Calculated properties

crystal, system, functional, remark, result
bare Rh(111), "ordered monolayer of the phosphonic acid C12H24F3O3P (R-PO(OH)2 → RPO3H* + ½ H2, R = 12,12,12-trifluorododecyl), 4.02 molecules per nm², 1 per cell", BEEF-vdW on rev-vdW-DF2 geometries, this kind of calculation missed its lab check; such changes were mostly too negative, change in work function on coating -0.49 eV
clean rutile TiO₂(110), "ordered monolayer of the thiol C12H10S (R-SH → RS* + H*, R = biphenyl-4-yl, H* on a surface anion), packing density 3.49 molecules/nm², 2 per supercell", r2SCAN+rVV10 on rev-vdW-DF2 geometries, this kind of calculation missed its lab check; sensitive to the slab's thickness; such changes were mostly too negative, "change in work function on coating (the step in the vacuum level, with no band bending) -0.76 eV"
pristine Al(111), "ordered monolayer of the carboxylic acid C12H22O2 (R-COOH → RCOO* + ½ H2, R = undec-10-enyl), packing density 4.15 molecules/nm², 2 per supercell", optB88-vdW on rev-vdW-DF2 geometries, this kind of calculation missed its lab check; such changes were mostly too negative; noisy by about 0.05 eV; a thicker slab binds a little more weakly, change in work function on coating -1.24 eV
bare wurtzite ZnO(10-10), "ordered monolayer of the thiol C6H6S (R-SH → RS* + H*, R = phenyl, H* on a surface anion), 2.98 molecules per nm², 1 per cell", r2SCAN+rVV10 on rev-vdW-DF2 geometries, this kind of calculation missed its lab check; such changes were mostly too negative, "change in work function on coating (the step in the vacuum level, with no band bending) -0.60 eV"
adsorbate-free α-Al₂O₃(0001), "ordered monolayer of the carboxylic acid C8H8O2 (R-COOH → RCOO* + H*, R = benzyl, H* on a surface anion), packing density 2.56 molecules/nm², 1 per supercell", r2SCAN+rVV10 on rev-vdW-DF2 geometries, this kind of calculation missed its lab check; such changes were mostly too negative, "change in work function on coating (the step in the vacuum level, with no band bending) -1.42 eV"
clean rutile GeO₂(110), "ordered monolayer of the phosphonic acid C4H11O3P (R-PO(OH)2 → RPO3H* + H*, R = butyl, H* on a surface anion), packing density 3.74 molecules/nm², 2 per supercell", BEEF-vdW on rev-vdW-DF2 geometries, "this kind of calculation missed its lab check; sensitive to the slab's thickness; such changes were mostly too negative; a proton has passed between the heads, so the equation gives their average form", "change in work function on coating (the step in the vacuum level, with no band bending) -2.16 eV"
"β-Ga₂O₃, clean (010) surface", "ordered monolayer of the sulfonic acid C12H26O3S (R-SO3H → RSO3* + H*, R = dodecyl, H* on a surface anion), packing density 1.46 molecules/nm², 1 per supercell", optB88-vdW on rev-vdW-DF2 geometries, this kind of calculation missed its lab check; such changes were mostly too negative, "change in work function on coating (the step in the vacuum level, with no band bending) -0.66 eV"
unpassivated tetragonal W₂N(001) slab with the β-Mo₂N structure, "ordered monolayer of the carboxylic acid C19H38O2 (R-COOH → RCOO* + ½ H2, R = octadecyl), packing density 5.46 molecules/nm², 1 per supercell", r2SCAN+rVV10 on rev-vdW-DF2 geometries, this kind of calculation missed its lab check; such changes were mostly too negative, change in work function on coating -1.51 eV